First-principles data

3C-SiC in F-43m, interstitial N, charge +1, 2 unpaired electrons by HSE06 (remark: from a small supercell, whose images affect the defect strongly) → distance between N and its nearest C neighbour 1.32 Å, N–C stretching force constant for the nearest C atom 46.3 eV/Å², nitrogen–silicon distance for the 2 closest silicon neighbors 1.76 Å, force constant k of the N–Si stretch (2 nearest Si atoms) 15.1 eV/Å²